Computed values

PBEsol run on stibiocolumbite (SbNbO4) (remark: without LO-TO splitting) finished: top optical phonon = 881 cm-1